Within r2SCAN+rVV10, a free-standing (010) film of 6 cation layers cut from polar orthorhombic (Pca21) Hf0.5Zr0.5O2 (polar axis c, Hf and Zr in alternate planes, 2×1 cell, bare, doped with 1 Ge for Hf per 53 Å² cell, dopants in the second cation layer) (remark: not checked against measurements) is found to have an average bond-vector change from doping in cation layer 1, counting from the doped side of 0.22 Å, an average bond-vector change from doping in cation layer 2, counting from the doped side of 0.33 Å, an average bond-vector change from doping in cation layer 3, counting from the doped side of 0.14 Å, an average bond-vector change from doping in cation layer 4, counting from the doped side of 0.06 Å, an average bond-vector change from doping in cation layer 5, counting from the doped side of 0.02 Å and an average bond-vector change from doping in cation layer 6, counting from the doped side of 0.01 Å. Within r2SCAN+rVV10, a vacuum-separated ZrO2 (111) slab containing 6 cation layers and constructed from the monoclinic structure (space group P21/c) (bare, doped with 1 Ge for Zr per 49 Å² cell, dopants in the middle layers) (remark: not checked against measurements) is found to have an average bond-vector change from doping in the 1-from-surface cation layer, both-face mean of 0.04 Å, an average bond-vector change from doping in the 2-from-surface cation layer, both-face mean of 0.08 Å and an average bond-vector change from doping in the 3-from-surface cation layer, both-face mean of 0.19 Å. a substrate-free ultrathin film of anatase-type TiO2 (parent space group I41/amd, (101) orientation, 6 cation layers) (2×1 cell, bare, doped with 2 Nd for Ti and 1 O vacancy per 39 Å² cell, dopants in the second cation layer) was studied in r2SCAN+rVV10 (remark: not checked against measurements; includes a move of the O vacancy to the surface), where its average bond-vector change from doping in cation layer 1, counting from the doped side equals 0.15 Å, its average bond-vector change from doping in cation layer 2, counting from the doped side equals 1.12 Å, its average bond-vector change from doping in cation layer 3, counting from the doped side equals 0.28 Å, its average bond-vector change from doping in cation layer 4, counting from the doped side equals 0.08 Å, its average bond-vector change from doping in cation layer 5, counting from the doped side equals 0.03 Å and its average bond-vector change from doping in cation layer 6, counting from the doped side equals 0.01 Å. a vacuum-separated ZrO2 (111) slab containing 6 cation layers and constructed from the monoclinic structure (space group P21/c) (bare, doped with 2 Gd for Zr and 1 O vacancy per 49 Å² cell, dopants in the outermost cation layer) was studied in r2SCAN+rVV10 (remark: not checked against measurements), where its average bond-vector change from doping in cation layer 1, counting from the doped side equals 0.43 Å, its average bond-vector change from doping in cation layer 2, counting from the doped side equals 0.18 Å, its average bond-vector change from doping in cation layer 3, counting from the doped side equals 0.04 Å, its average bond-vector change from doping in cation layer 4, counting from the doped side equals 0.01 Å, its average bond-vector change from doping in cation layer 5, counting from the doped side equals 0.01 Å and its average bond-vector change from doping in cation layer 6, counting from the doped side equals 0.00 Å. Within r2SCAN+rVV10, a vacuum-separated ZrO2 (-111) slab containing 6 cation layers and constructed from the monoclinic structure (space group P21/c) (bare, doped with 2 Sm for Zr and 1 O vacancy per 44 Å² cell, dopants in the middle layers) (remark: not checked against measurements) is found to have an average bond-vector change from doping in the 1-from-surface cation layer, both-face mean of 0.10 Å, an average bond-vector change from doping in the 2-from-surface cation layer, both-face mean of 0.14 Å and an average bond-vector change from doping in the 3-from-surface cation layer, both-face mean of 0.30 Å. a free-standing (001) film of 6 cation layers cut from polar orthorhombic (Pca21) ZrO2 (polar axis c, 1×2 cell, with 2 × (OH⁻ added on the positive face and H⁺ added on the negative face), doped with 2 La for Zr and 1 O vacancy per 53 Å² cell, dopants in the outermost cation layer at the polarization's negative face) was studied in r2SCAN+rVV10 (remark: not checked against measurements), where its mean change on doping in the bond vectors of cation layer 1, counted from the polarization's positive face equals 0.01 Å, its mean change on doping in the bond vectors of cation layer 2, counted from the polarization's positive face equals 0.02 Å, its mean change on doping in the bond vectors of cation layer 3, counted from the polarization's positive face equals 0.04 Å, its mean change on doping in the bond vectors of cation layer 4, counted from the polarization's positive face equals 0.18 Å, its mean change on doping in the bond vectors of cation layer 5, counted from the polarization's positive face equals 0.45 Å and its mean change on doping in the bond vectors of cation layer 6, counted from the polarization's positive face equals 0.96 Å.